Calculated properties

PBEsol on HSE06 geometries predicts that a missing Ga atom neighboring a substitutional Sn impurity at the Ga site in indium gallium zinc oxide (InGaZnO4) [P2/m, monoclinic] (Ga and Zn ordered in rows, charge -1, spin 1/2, about C1 symmetry, nucleus: Ga with 5 O at 1.85 to 2.21 Å, 1.88 Å from the atom with the most spin) (remark: this charge is never the stable one) has a ⁶⁹Ga quadrupole coupling constant of -12.2 MHz and a net unpaired spin inside the atomic Voronoi polyhedron of -0.006 electrons.

DD-PBE0 on HSE06 geometries predicts that a missing Ga atom neighboring a substitutional Ge impurity at the Ga site in wurtzite gallium mononitride [P63mc, hexagonal] (charge 0, spin 1, about C1 symmetry, nucleus: Ga with 4 N at 1.92 to 1.95 Å, 1.92 Å from the atom with the most spin, the lower in isotropic coupling's size of 2 such) has a ⁶⁹Ga quadrupole coupling constant of 11.3 MHz and a net unpaired spin inside the atomic Voronoi polyhedron of -0.004 electrons.

r2SCAN on HSE06 geometries predicts that Mn on Ga's site in beta-Ga2O3 [C2/m] (charge 0, spin 2, on the Ga site with 6 O at a mean 2.00 Å, about C1 symmetry, nucleus: Ga with 4 O at 1.83 to 1.87 Å, 3.31 Å from the atom with the most spin) has a ⁶⁹Ga quadrupole coupling constant of 15.5 MHz and a net unpaired spin inside the atomic Voronoi polyhedron of 0.005 electrons.